Li2MnZrSe4 (P2/m), spins ferromagnetic by PBEsol => net moment 0.60 μB per atom
MnIrCoAl (P4/nmm) by r2SCAN => net moment 1.18 μB per atom
Fe2P2O7 (P21/c) by r2SCAN0 => net moment 0.73 μB per atom
BaSrYFeO6 (F-43m) by r2SCAN => net moment 0.30 μB per atom
tetragonal AlFe2Ti (P4/mmm) by vdW-DF2 => net moment 0.07 μB per atom [measured: AlFe2Ti (phase not stated): saturation moment per atom = 0.0275 μB (4.2 K)]
trigonal IrBaGeO6 (P312) by r2SCAN => net moment 0.33 μB per atom
L12 trinickel aluminide, under biaxial strain of +2% in the (001) plane by PBEsol => net moment 0.16 μB per atom [measured: unstrained Ni3Al (L12, Pm-3m): saturation moment per atom = 0.0575 μB]
rhombohedral SmSF (R-3m) by HSE06 => net moment 1.67 μB per atom
Ru2CoPt4Cu (P4/mmm), -1.5% biaxial strain in the (001) plane, other dimensions held by rVV10 => net moment 0.53 μB per atom
V4ZrS10 (P-3m1) by HSE06 => net moment 0.27 μB per atom
orthorhombic Sn4Mn4YGd2 (Immm) by HSE06 (remark: not the ground state) => net moment 2.78 μB per atom
rhombohedral PdCo4Pt2 (R3m) by PBEsol => net moment 1.15 μB per atom